Simulation summary

Crystal & Symmetry & System & Method & Remark & Result \\
\hline
3-layer stack of WSi2N4 in AbBcBbA BaAcAaB AbBcBbA stacking & - & sites labeled bottom to top, uppercase for anions and lowercase for cations & r2SCAN+rVV10 & not checked against measurements & interlayer binding energy per van der Waals gap 30.20 meV Å⁻²; change in electrostatic potential from the bottom vacuum to the top vacuum 0.0 mV; vertical electric polarisation P_2D (upwards taken as positive) 0.000 pC/m \\
(0001) surface of ruthenium with all fcc hollow sites occupied by hydrogen atoms & - & reaction Ru(EtCp)2 → Ru(EtCp)* + EtCp* (Ru(EtCp)2 = bis(ethylcyclopentadienyl)ruthenium), slab cell with a surface area of 1.01 nm² & RPBE//r2SCAN+rVV10 & not checked against measurements & E(adsorbed products) − E(separated reactants) 2.29 eV \\
Cl⁻ formation from gaseous NiCl₂(NH₃) by electron-induced ion-pair dissociation, leaving NiCl(NH₃)⁺ & - & - & PBE0-D3(BJ)//ωB97X-D3(BJ) & not checked against measurements & minimum energy thermochemically required for the reaction at 0 K 7.56 eV \\
SiGe (F-43m) with Pb on 6.25% of the Ge sites (1.5×10²¹ cm⁻³) & - & ordered alloy, periodic array of neutral dopants, at the undoped r2SCAN lattice, no spin-orbit coupling & LAK on r2SCAN geometries & not checked against measurements & CB velocity ratio (doped/undoped, corrected for zone folding, at the E_F expected for 1 e⁻ per dopant) 1.01; retained spectral weight (unfolded conduction band, at the level for 1 electron/dopant) 95 %; contribution of lead orbitals to the conduction band at the hypothetical Fermi surface for one electron per dopant 4.3 %; site-projected conduction-band weight (replaced atom, before doping, at the level reached with one electron per dopant) 3.3 % \\
InGaZnO₄ in the amorphous state & - & O atom (bonded to 2 Ga and 1 Zn; 2.62 Å from the defect) at an O vacancy holding two H (charge +2; as one H on metal and a hydroxyl; the missing O was bonded to 1 In and 2 Ga; nearest metals Ga at 1.9 Å, Ga at 2.1 Å, In at 2.3 Å, Zn at 2.9 Å and Zn at 3.1 Å) & LAK on r2SCAN geometries & such values missed their lab check; a learned potential made the glass; includes a lasting rearrangement of the glass & oxygen-17 quadrupolar coupling C_Q 4.32 MHz \\
amorphous HfO₂ surface bearing 6.7 OH groups per nm² & - & chlorotrimethylsilane adsorbed, slab cell with a surface area of 1.19 nm² & optB88-vdW//r2SCAN+rVV10 & not checked against measurements; one patch of a glass that a learned potential made & non-dissociative adsorption energy (negative if bound) -0.94 eV \\
[Ga(NH₃)(OH)(H₂O)₄]²⁺ in aqueous solution & - & octahedral, S = 0 & ωB97M-V/SMD//B3LYP-D4 with 12 explicit outer waters & - & total intrinsic atomic orbital (IAO) charge on the outer waters 0.59 e \\
interstitial N in the Cu(100) subsurface & - & N: 1.7 at./nm², strongest-binding site ≤ 2.15 Å deep & r2SCAN+rVV10 on rescaled rev-vdW-DF2 geometries & the same calculation in rev-vdW-DF2 missed its lab check on pure metals & ΔE_abs for NH₃(g) → N(abs) + 3/2 H₂(g) (negative if exothermic) 3.25 eV; relative energy (on-surface nitrogen taken as zero) 1.96 eV \\
SiOₓ (amorphous, x = 1.75, cell formula Si₄₀O₇₀) & - & one H2 molecule & rev-vdW-DF2 on r2SCAN+rVV10 geometries & not checked against measurements; the glass is a bond-switching model & activation energy for permeation, from the gas phase to the top of the easiest path through the glass (median of 5 cells) 0.45 eV; energy barrier for diffusion along the easiest path through the glass (highest point minus lowest-energy site, median of 5 supercells) 0.60 eV \\
gas-phase reaction Rh(MeCp)(C2H4)2 + H2 → RhH(C2H4)2 + MeCpH & - & - & PBE0-D3(BJ) & not checked against measurements; the saddle lies below the separated products; oxidative addition wasn't searched & enthalpy of activation at 298 K (one step, relative to separated reactants) 153.7 kJ mol⁻¹; activation entropy at 298 K and 1 bar for a single step, relative to separated reactants -111 J/(mol K) \\
Mg-substituted wurtzite ZnO (66.7% cation-site substitution) & - & (0001) growth plane, +2% biaxial strain, disorder represented by a single quasi-random Mg₃₂Zn₁₆O₄₈ supercell & DFT (PBEsol) & not checked against measurements & open-circuit longitudinal sound velocity along the c axis 6.51 km/s \\
two H trapped at one O vacancy in amorphous In–Ga–Zn–O with an In:Ga:Zn cation ratio of 5:1:3 & - & - & DFT (r2SCAN) & a learned potential made the glass; not checked against measurements; the RPA puts such levels lower in energy & σ[ε(+2/0)], site-to-site 0.28 eV; standard deviation of the (+2/0) charge transition level over sites, after any downhill hop in each charge state 0.20 eV \\
a 6-atom Mo cluster on a free monolayer of MoS2, with one top S in 16 missing & - & unreacted with the surface & r2SCAN+rVV10 & this method missed its lab check; the program warned about an electronic state; the flat form isn't level & energy of the heaped or upright form less the flat-lying form -0.84 eV \\
TiI + Cl⁻ channel of DEA to gaseous TiClI & - & - & PBE0-D3(BJ)//ωB97X-D3(BJ) & not checked against measurements & minimum energy thermochemically required for the reaction at 0 K 1.41 eV \\
Be-substituted wurtzite ZnO (16.7% cation-site substitution) & - & zero stress, one Zn₄₀Be₈O₄₈ SQS supercell, best unconstrained minimum-energy path found for switching 48 f.u. & DFT (PBEsol) & not checked against measurements & polarization switching barrier 51.2 meV per formula unit \\
isolated slab with 8 metal-atom layers built from bulk P21/c ZrO₂ in the (110) orientation & - & 1 × (O → NH) per face per cell, cell area 39 Å² & r2SCAN+rVV10 & not checked against measurements & effective coordination number (ECoN) of cation layer 1, counted from the surface (average of the two surfaces) 5.3; effective coordination number (ECoN) of cation layer 2, counted from the surface (average of the two surfaces) 6.4; effective coordination number (ECoN) of cation layer 3, counted from the surface (average of the two surfaces) 6.7; effective coordination number (ECoN) of cation layer 4, counted from the surface (average of the two surfaces) 6.7 \\
polar orthorhombic (Pca21) HfO₂ with Lu on 6.25% of the cation sites and compensating vacancies on 1.56% of the O sites & - & unstressed, one Hf₃₀Lu₂O₆₃ SQS, uniform polarization inversion, SA-type oxygen displacement across the cation planes, Pbcm structure on the path & r2SCAN+rVV10 & not checked against measurements & polarization switching barrier 168.5 meV per formula unit; energy difference between the reversed and initial states at fixed dopant positions 2.5 meV per formula unit; P_s along c (ΔP/2) 67.3 μC/cm² \\
lone rhodium adatom at a B step on Rh(111) whose edge has tantalum in every second site & - & - & RPBE & the added element's arrangement is assumed & energy change for attachment to the step from the lower terrace, relative to the terrace site -1.076 eV \\
YPd₂Si (yttrium palladium silicide) & Pnma & r2SCAN-relaxed structure, c < b < a & LAK + Boltzmann transport with a constant mean free path & the same calculation in r2SCAN missed its lab check; so anisotropic that a polycrystal's value can lie far from the mean & normal Hall coefficient at 295 K (low field along a, negative for n-type conduction) -3.33 ×10⁻¹⁰ m³/C; ordinary low-field Hall coefficient R_H for B ∥ b at 295 K (negative for electrons) 4.17 ×10⁻¹⁰ m³/C; normal Hall coefficient at 295 K in a weak magnetic field parallel to c (negative for n-type conduction) -6.50 ×10⁻¹⁰ m³/C; ordinary Hall coefficient R_0 in the weak-field limit at 295 K, averaged over directions (negative for electron-like carriers) -1.89 ×10⁻¹⁰ m³/C \\
Sc-doped antipolar orthorhombic Pbca Hf₀.₅Zr₀.₅O₂ with 6.25% Sc on the cation sites and 1.56% charge-compensating O vacancies on the O sites & - & -2% biaxial strain relative to the polar phase's (001) plane, lowest-energy orientation for this phase, one Hf₁₅Zr₁₅Sc₂O₆₃ SQS cell & r2SCAN+rVV10 & not checked against measurements & ΔE relative to the polar Pca2_1 film -45.6 meV per formula unit \\
a-In–Ga–Zn–O with cation ratio In:Ga:Zn = 3:1:1 & - & O atom (bonded to 3 In and 1 Ga; 3.12 Å from the defect) at interstitial H (charge -1; as a hydroxyl; nearest metals In at 2.5 Å, In at 2.6 Å, In at 2.7 Å, Zn at 2.8 Å and In at 2.8 Å) & LAK on r2SCAN geometries & such values missed their lab check; a learned potential made the glass; metals trap two of the electrons, and in HSE06 such forms are almost never as stable as charge +1; includes a lasting rearrangement of the glass & oxygen-17 quadrupolar coupling C_Q 2.04 MHz \\
amorphous SiO₂ slab bearing 4.1 OH per square nanometer of surface & - & band of the bend of OH bonded to Si (mixed with the antisymmetric N-C stretch of CH3 bonded to N; the highest in wavenumber of 3 such; one mode per cell) at the reacting site after the step O-H* + SiMe2(NMe2)2 → O-SiMe(NMe2)2* + CH4, A_cell = 1.5 nm² & rev-vdW-DF2 & not checked against measurements; one small patch, and a learned potential made the glass; the product may have lower forms & infrared band strength per cell for out-of-plane polarisation 18 km/mol \\
the gas-phase dissociative electron attachment e⁻ + BaI2 → BaI⁻ + I & - & - & B2GP-PLYP-D3(BJ)//ωB97X-D3(BJ) & not checked against measurements & minimum energy thermochemically required for the reaction at 0 K 2.60 eV \\
Si in place of C close to the boundary between the SiO₂ film and the 4H-SiC(112̄0) substrate & - & 0.3 Å into the 4H-SiC from interface 2, at a site bonded to 1 O + 3 Si & DFT (r2SCAN) & one site in one model; includes a wider rearrangement of the stack; its depth differs with its charge; the same calculation in HSE06 missed its lab check & trap energy E_T − E_V for the +2/+1 transition, with E_V of 4H-SiC 0.66 eV \\